Calculated properties

crystal  symmetry  case  functional  γ_surf [J/m²]
hexagonal CaO2Sr  No. 187  (11-20) face, slab thickness = 8.5 Å  rigid-ion Morse (force field)  1.1